Simulation summary

With r2SCAN+SOC, we obtain for ZrFe₂In (P4/mmm, #123) a calculated E_g of 0.0 eV. Calculations on ZrS₂I₂ (P1̄, #2) (+1.5% biaxial strain in the (001) plane, other dimensions held) with ωB97X yield a calculated E_g of 6.8 eV. With PBEsol+DMFT, we obtain for Ti₆Zn₂C (Fm3̄m, #225) a calculated E_g of 0.0 eV. When unstrained Nb2O5 (phase not stated) is measured, the band gap is 3.4 eV (approximate). With DFT-LDA, we obtain for N-Nb2O5 (C2/m) (+3% biaxial strain in the (100) plane) a calculated E_g of 1.5 eV. Calculations on Mo₃Se₄Te₂ (P3m1, #156) with r2SCANh yield a calculated E_g of 1.1 eV. Calculations on BaNiC2O6 (R-3m) with HISS (remark: not the ground state) yield a calculated E_g of 5.9 eV. With HSE, we obtain for IrPtAg₂Al₄ (P4mm, #99) (+3% uniaxial strain along [100]) a calculated E_g of 0.0 eV. Calculations on PtMoO₄ (P2/c, #13) with r²SCAN yield a calculated E_g of 0.0 eV. Calculations on La₂Ni₃ZnSb₄ (P4̄m2, #115) (-1% uniaxial strain along [110]) with AM05 yield a calculated E_g of 0.0 eV. With HSE, we obtain for AuNiP (P4/nmm) a calculated E_g of 0.0 eV. With HSE, we obtain for ZrTiGe2Se2 (P4mm) a calculated E_g of 0.0 eV. Calculations on WPtS3Te (P3m1) with HSE yield a calculated E_g of 0.0 eV.